zinc-blende Si0.5Ge0.5 [F-43m], tin–fluorine defect pair (Sn_{Ge}–F_{i}), an ordered alloy, charge -1, C3v symmetry, local vibrational mode: the highest of 3, mainly a stretch of Si-F; PBEsol at r2SCAN's lattice (remark: may depend on the cell's size and k-points); harmonic wavenumber: 417 cm-1
reaction MoH2Cp2* → MoHCp2* + H* on Mo(110) precovered with 1.1 (Cp) per nm², 1.75 nm² cell; rev-vdW-DF2 (remark: this method missed its lab check on clean surfaces' barriers); energy of the transition state less that on the clean surface, both relative to the gas: 0.31 eV
monoclinic HfO2, lutetium–lithium defect pair (Lu_{Hf}–Li_{i}), charge +1, spin 1/2, about C1 symmetry, nucleus: Hf with 7 O at 2.04 to 2.22 Å, 2.14 Å from the atom with the most spin; DD-PBE0 on HSE06 geometries; net spin on the atom (in its Voronoi cell): -0.014 electrons
gaseous BCl2N(C(CH3)(NCH3))(CH3); ωB97X-D3(BJ); dipole moment: 6.66 D